H-terminated Si(110) (apart from the reaction site), band of the bend of SiH bonded to three Si (4 modes per cell) beside the reacting site before the step Si2H6(g) → SiH3* + SiH3* (at two bonded surface atoms (bare Ge and bare Ge)), supercell cross-section 1.3 nm² | r2SCAN+rVV10 (remark: not checked against measurements) | out-of-plane IR intensity per cell 2.3 km/mol